Computed values

Formula & Space group & experiment & Functional & Result \\
\hline
Ni2GeTe & R3m & - & r2SCAN meta-GGA & ρ_calc 7.72 g/cm³; energy above the convex hull of competing phases 37 meV per atom; cohesive energy Ec 4.08 eV per atom; DOS at the Fermi level 0.47 per eV per atom \\
Ti4CuAu3 & P4mm & - & DFT (PBEsol) & ρ_calc 11.11 g/cm³; energy above the convex hull of competing phases 12 meV per atom; DOS at the Fermi level 0.53 per eV per atom \\
Y2LiKGe2S6 & P2_1/m & - & r²SCAN+rVV10 & ρ_calc 3.38 g/cm³; energy above the convex hull of competing phases 73 meV per atom; cohesive energy Ec 4.65 eV per atom \\
Be11CaSe12 & P-31m & - & HSE06 hybrid DFT & ρ_calc 4.72 g/cm³ \\
Nb3Sb4Te3 & Im-3m & - & r2SCAN meta-GGA & ρ_calc 7.87 g/cm³; energy above the convex hull of competing phases 73 meV per atom; cohesive energy Ec 3.95 eV per atom; DOS at the Fermi level 0.67 per eV per atom \\
ScCaGe & P4/nmm & - & r2SCAN meta-GGA & ρ_calc 3.51 g/cm³; cohesive energy Ec 4.07 eV per atom; DOS at the Fermi level 0.137 per eV per atom \\
Pt6YLaK & P-3m1 & - & r2SCAN meta-GGA & ρ_calc 13.59 g/cm³; energy above the convex hull of competing phases 35 meV per atom; cohesive energy Ec 5.68 eV per atom; DOS at the Fermi level 0.61 per eV per atom \\
Pt3Ti11B12C4 & P-3m1 & - & r2SCAN meta-GGA & ρ_calc 7.17 g/cm³; energy above the convex hull of competing phases 56 meV per atom; cohesive energy Ec 6.77 eV per atom; DOS at the Fermi level 0.17 per eV per atom \\
SrBaCs2I6 & P2_1/c & - & r2SCAN meta-GGA & ρ_calc 3.93 g/cm³; energy above the convex hull of competing phases 22 meV per atom; cohesive energy Ec 3.20 eV per atom \\
CoGa(BO3)2 & R-3 & - & r2SCAN meta-GGA & ρ_calc 4.99 g/cm³; energy above the convex hull of competing phases 30 meV per atom; cohesive energy Ec 5.81 eV per atom \\
In10CuRh8Li & P4/m & - & r²SCAN+rVV10 & ρ_calc 10.33 g/cm³; energy above the convex hull of competing phases 48 meV per atom; cohesive energy Ec 4.39 eV per atom; DOS at the Fermi level 0.46 per eV per atom \\
TaWN2 & P-6m2 & - & r2SCAN meta-GGA & ρ_calc 15.58 g/cm³; energy above the convex hull of competing phases 209 meV per atom; cohesive energy Ec 7.10 eV per atom; DOS at the Fermi level 0.41 per eV per atom \\
La7O8Te2 & I4mm & - & r²SCAN+D4 & ρ_calc 5.86 g/cm³; energy above the convex hull of competing phases 76 meV per atom; DOS at the Fermi level 0.08 per eV per atom \\
GaInTeSe & P6_3mc & - & r²SCAN+rVV10 & ρ_calc 5.45 g/cm³; energy above the convex hull of competing phases 29 meV per atom; cohesive energy Ec 3.25 eV per atom \\
RhIrCu2 & P4/nmm & - & r2SCAN meta-GGA & ρ_calc 13.77 g/cm³; energy above the convex hull of competing phases 19 meV per atom; cohesive energy Ec 5.07 eV per atom; DOS at the Fermi level 0.66 per eV per atom \\
ZrAl2 (zirconium dialuminide) & P6/mmm & ZrAl2 (C14, MgZn2 type Laves phase, P63/mmc): density = 4.56 g/cm³ (calculated from X-ray cell) & r2SCAN meta-GGA & ρ_calc 4.48 g/cm³; cohesive energy Ec 4.78 eV per atom; DOS at the Fermi level 0.348 per eV per atom \\
RaCd30SeS30 & R-3 & - & r²SCANh & ρ_calc 6.00 g/cm³; energy above the convex hull of competing phases 104 meV per atom \\
Ni3Al2Si3 & P4/nmm & - & r2SCAN meta-GGA & ρ_calc 5.04 g/cm³; energy above the convex hull of competing phases 30 meV per atom; cohesive energy Ec 4.89 eV per atom; DOS at the Fermi level 0.23 per eV per atom \\
AlFeLi2O4 & P2/m & - & r²SCAN+U & ρ_calc 3.88 g/cm³; energy above the convex hull of competing phases 33 meV per atom \\
Bi3LaTeO8 & Cm & - & r2SCAN meta-GGA & ρ_calc 7.47 g/cm³; energy above the convex hull of competing phases 114 meV per atom; cohesive energy Ec 4.41 eV per atom \\
Ti3Ta3C5 & Cm & - & r2SCAN meta-GGA & ρ_calc 9.73 g/cm³; energy above the convex hull of competing phases -6 meV per atom; cohesive energy Ec 7.82 eV per atom; DOS at the Fermi level 0.35 per eV per atom \\
TaP (tantalum monophosphide) & I4_1md & density = 11.1 g/cm³ (given as specific gravity) & r2SCAN meta-GGA & ρ_calc 11.19 g/cm³; energy above the convex hull of competing phases -189 meV per atom; cohesive energy Ec 6.70 eV per atom; DOS at the Fermi level 0.04 per eV per atom \\
Al3NdCe2CaSiO12 & C2/c & - & r²SCAN+U & ρ_calc 6.13 g/cm³; energy above the convex hull of competing phases 46 meV per atom \\
Ti7V2Sn2C8 & P-3m1 & - & r2SCAN meta-GGA & ρ_calc 5.82 g/cm³; energy above the convex hull of competing phases 50 meV per atom; cohesive energy Ec 6.55 eV per atom; DOS at the Fermi level 0.13 per eV per atom \\